Simulation summary

PBEsol gives a neutral S vacancy (VS) (site 1 of 2) in monoclinic Ge7S2SeTe4 in Cm (42-atom cell) a calculated gap between filled and empty levels of 0.000 eV. HSE06 predicts that Cd substituting for In (CdIn) (site 1 of 5) in trigonal In5Ga2AlN8 in P3m1 (1 in 20) (remark: doubtful: a missing or small moment may come from starting with too little spin, or none) has a calculated gap between filled and empty levels of 0.000 eV. r2SCAN predicts that Ge substituting for Si (GeSi) (site 3 of 3) in tetragonal Fe4TiSi3 in P4/mmm (1 in 12) has a calculated gap between filled and empty levels of 0.094 eV. r²SCAN+rVV10 gives In4Ga4SiP5Sb2 in Cm (close pair) a calculated gap between filled and empty levels of 0.000 eV. r²SCANh+SOC predicts that hexagonal Ta2Nb5N7 in P-6m2 (remark: doubtful) has a calculated gap between filled and empty levels of 0.055 eV. LC-ωPBE predicts that Ga substituting for Zn (GaZn) in tetragonal ZnAl2Se4 (zinc aluminum selenide) in P-42m (1 in 8) has a calculated gap between filled and empty levels of 4.647 eV, a net spin moment of the cell of 1 μB and a largest spin moment on one atom of 0.297 μB. HISS predicts that triclinic CuGeF6 in P-1 has a calculated gap between filled and empty levels of 6.037 eV and a largest spin moment on one atom of 0.883 μB. DD-RSH-CAM gives Cu substituting for Zn (CuZn) in orthorhombic Mg2SnZnO4 in Pmm2 (1 in 4) a calculated gap between filled and empty levels of 2.345 eV, a net spin moment of the cell of 1 μB and a largest spin moment on one atom of 0.885 μB. rev-vdW-DF2 gives stannite-type copper cadmium tin selenide a calculated gap between filled and empty levels of 0.000 eV. WC predicts that orthorhombic Pb2SeTe in Pmmn has a calculated gap between filled and empty levels of 0.000 eV. DD-r²SCANH gives a neutral vanadium vacancy (Vac_V) in monoclinic BaV2O6 (barium metavanadate) in C2/m (27-atom cell) a calculated gap between filled and empty levels of 1.980 eV, a net spin moment of the cell of 1 μB and a largest spin moment on one atom of 0.686 μB. r2SCAN gives monoclinic In5AlAs2Sb4 in Pm a calculated gap between filled and empty levels of 0.097 eV. HSE06 predicts that tetragonal CaMg6VO8 in P4/mmm has a calculated gap between filled and empty levels of 2.337 eV and a largest spin moment on one atom of 2.399 μB. HSE06 gives Bi substituting for Zn (BiZn) (site 2 of 3) in trigonal Be4CdZn3Te8 in P3m1 (16.7% Bi) (remark: doubtful: the moment doesn't fit the electron count, so bands are partly filled on this k-mesh) a calculated gap between filled and empty levels of 0.000 eV, a net spin moment of the cell of 0.778 μB and a largest spin moment on one atom of 0.235 μB. vdW-DF2 gives triclinic K6CuSi2O8 in P-1 a calculated gap between filled and empty levels of 0.741 eV. optPBE-vdW predicts that Rh substituting for Sn (RhSn) in orthorhombic Sr2SnO4 (strontium orthostannate) in Cmce (1 in 4) has a calculated gap between filled and empty levels of 0.000 eV. LDA predicts that a neutral As vacancy (site 1 of 4) in In2GaAs2Sb in P1 (36-atom cell) has a calculated gap between filled and empty levels of 0.000 eV. PBE0-1/3 gives Bi substituting for Mo (BiMo) in 3R-molybdenum disulfide (1 in 12) (remark: doubtful: the run may have ended in a false, metastable or unconverged electronic or spin state) a calculated gap between filled and empty levels of 0.000 eV and a largest spin moment on one atom of 0.359 μB. SOGGA11-X predicts that Bi substituting for S (BiS) (site 1 of 4) in monoclinic CdHgSSe in Cm (1 in 8) has a calculated gap between filled and empty levels of 0.000 eV, a net spin moment of the cell of 1 μB and a largest spin moment on one atom of 0.318 μB. LDA predicts that S substituting for N (SN) (site 2 of 2) in 413 MAX phase Ti4AlN3 (16.7% S) has a calculated gap between filled and empty levels of 0.000 eV. PBEsol gives Cr substituting for Mg (CrMg) in hexagonal MgMoN2 in P63/mmc (1 in 8) a calculated gap between filled and empty levels of 0.000 eV. PBEsol predicts that Cd substituting for In (site 1 of 2) in In4GaAl3Sb8 in R3m (1 in 8) has a calculated gap between filled and empty levels of 0.000 eV. DD-r²SCANH predicts that a neutral Mo vacancy (VMo) (site 2 of 4) in triclinic MoO3 (molybdenum trioxide) in P1 (32-atom cell) has a calculated gap between filled and empty levels of 1.762 eV. r²SCAN-L gives Re substituting for Ru (ReRu) (next to 5 As and 1 P) in monoclinic Ru2As3P in Pm (1 in 8) a calculated gap between filled and empty levels of 0.000 eV. vdW-DF3-opt1 gives Rh substituting for Cu (RhCu) in anti-ReO3 copper nitride (1 in 24) a calculated gap between filled and empty levels of 0.000 eV. WC predicts that Nb substituting for Ag in AgGaTe2 in I-42d (25% Nb) has a calculated gap between filled and empty levels of 0.000 eV. HSE06+SOC gives N substituting for O in Fr2VOF5 in I4mm (1 in 4) a calculated gap between filled and empty levels of 2.098 eV, a net spin moment of the cell of 0.997 μB, a largest spin moment on one atom of 0.883 μB and a largest orbital moment on one atom, in size of 0.048 μB. r²SCAN+rVV10 gives Cr substituting for Ca in scheelite-type CaMoO4 in I41/a (1 in 4) a calculated gap between filled and empty levels of 0.659 eV. PBEsol gives a neutral Ge vacancy (next to 2 Ge, 1 Si and 1 Sn) in Sn4Ge3Si9 in Pm (32-atom cell) a calculated gap between filled and empty levels of 0.000 eV. r²SCAN+D3(BJ) gives a neutral Sn interstitial (Sn_i) in orthorhombic CaSn2S5 in Pmmn (32-atom cell) a calculated gap between filled and empty levels of 0.137 eV. SG4 predicts that Sb substituting for Pb (site 3 of 6) in Pb6SnSe4Te3 in Cm (1 in 18) has a calculated gap between filled and empty levels of 0.000 eV. HSE06 gives rhombohedral HgCrF6 in R-3 a calculated gap between filled and empty levels of 2.954 eV and a largest spin moment on one atom of 1.743 μB.